DFT results

monoclinic TaWAl₂ in Pm, no. 6 by PBEsol => cell length a 2.775 Å, lattice parameter b 4.490 Å, unit cell dimension c 5.074 Å, density 11.09 g/cc, mean nearest-neighbor separation 2.665 Å, angle between the a and c axes of the conventional cell 97.19 deg
orthorhombic RbKS in Pnma, no. 62 by HSE06 => cell length a 8.300 Å, lattice parameter b 4.999 Å, unit cell dimension c 9.505 Å, density 2.638 g/cc, mean nearest-neighbor separation 3.222 Å, avg. distance from S to its 9 NNs 3.375 Å
tetragonal Li₂TlAsO₄ in I-42m, no. 121 by r2SCAN => cell length a 5.358 Å, unit cell dimension c 7.430 Å, density 5.561 g/cc, mean nearest-neighbor separation 1.928 Å
InAl2BN4 in P-42m, at 7.5 GPa by r2SCAN => cell length a 4.336 Å, unit cell dimension c 4.223 Å, density 4.929 g/cc, mean nearest-neighbor separation 1.758 Å, shortest Al–neighbor distance in the first coordination shell 1.892 Å, longest Al–X distance (X = first-shell neighbor) 1.892 Å
NiAs-type IrSn, (11-20) in-plane biaxial strain of +1% by r2SCAN => cell length a 4.009 Å, unit cell dimension c 5.685 Å, density 13.21 g/cc, mean nearest-neighbor separation 2.703 Å, shortest Ir–neighbor distance in the first coordination shell 2.703 Å, longest Ir–X distance (X = first-shell neighbor) 2.843 Å [experiment: unstrained IrSn (NiAs type, P63/mmc): a = 3.988, c = 5.567 Å (298 K)]
tetragonal AgGaI₄ in I-4, no. 82, pressure: 3 GPa by r2SCAN => cell length a 6.018 Å, unit cell dimension c 11.33 Å, density 5.546 g/cc, mean nearest-neighbor separation 2.586 Å, ⟨d⟩ from the Ga site to its 4 NNs 2.551 Å
trigonal Mn₆N in P-31m, no. 162, (0001) in-plane biaxial strain of +1.6% by r2SCAN => cell length a 4.487 Å, unit cell dimension c 4.007 Å, density 8.168 g/cc, mean nearest-neighbor separation 1.866 Å, shortest N–neighbor distance in the first coordination shell 1.866 Å, longest N–X distance (X = first-shell neighbor) 1.866 Å
rhombohedral CdSnAsSb in R3m, no. 160 by r2SCAN => cell length a 4.476 Å, unit cell dimension c 21.90 Å, density 5.609 g/cc, mean nearest-neighbor separation 2.662 Å, shortest As–neighbor distance in the first coordination shell 2.573 Å, longest As–X distance (X = first-shell neighbor) 2.626 Å
rhombohedral Pd₂Zn₃ in R-3m, no. 166 by r2SCAN => cell length a 4.198 Å, unit cell dimension c 13.80 Å, density 9.670 g/cc, mean nearest-neighbor separation 2.588 Å
monoclinic WN in Cm, no. 8 by r2SCAN => cell length a 7.155 Å, lattice parameter b 2.913 Å, unit cell dimension c 4.268 Å, density 15.09 g/cc, mean nearest-neighbor separation 2.085 Å, angle between the a and c axes of the conventional cell 101.8 deg [experiment: WN (phase not stated): density = 15940 kg/m³]
blue gold (AuIn₂) by r2SCAN => cell length a 6.574 Å, density 9.971 g/cc, mean nearest-neighbor separation 2.847 Å, avg. distance from In to its 4 NNs 2.847 Å [experiment: a = 6.517 Å (CaF2 type), density = 10.3 g/cm³]
rhombohedral Ga₅N₂P₂Sb in R3m, no. 160 by r2SCAN => cell length a 3.671 Å, unit cell dimension c 46.35 Å, density 5.160 g/cc, mean nearest-neighbor separation 2.154 Å